compound & space group & case & observed & functional & electron effective mass [electron masses] \\
\hline
Ba4GaTaO8 (barium gallium tantalum oxide) & C2/m & +3.6% uniaxial strain along [100], other dimensions held & - & GGA-PBEsol & 0.40 \\
CsAgPb2I6 (cesium silver lead iodide) & P4/mmm & - & - & GGA-PBEsol & 0.35 \\
SiO2 & Pna21 & +3% biaxial strain in the (001) plane, other dimensions held & SiO2 (amorphous): electron mass = 0.5 m_e (film, tunnelling effective mass, thermally grown thin oxide, Fowler-Nordheim tunnelling) & SCAN & 0.56 \\
ordered Hg0.5Mg0.5Se0.5Te0.5 & Pmm2 & - & - & GGA-PBEsol & 0.06 \\
ordered Si0.25Ge0.75O2 & C2 & -2.4% biaxial strain in the (010) plane & - & GGA-PBEsol & 0.49 \\
ordered MgSn0.5Si0.25Ge0.25O3 & R3 & - & - & r2SCAN+rVV10 & 0.37 \\
K2MgHfO4 & C2/m & - & - & WC & 0.75 \\
CaBrCl & P2/m & +1.2% biaxial strain in the (001) plane & - & GGA-PBE & 0.69 \\